We ran ωB97M-V//ωB97X-D3(BJ) on the gas-phase dissociative ionization e⁻ + MoF3Cl2 → MoF3Cl + Cl⁺ + 2 e⁻ (remark: not checked against measurements) and found that its thermochemical reaction threshold ΔE(0 K) is 15.31 eV.
When the reaction SiF3(OH)(g) + e⁻ → SiF3(g) + OH⁻(g) is calculated with PBE0-D3(BJ)//ωB97X-D3(BJ) (remark: not checked against measurements), the thermochemical reaction threshold ΔE(0 K) is 4.12 eV.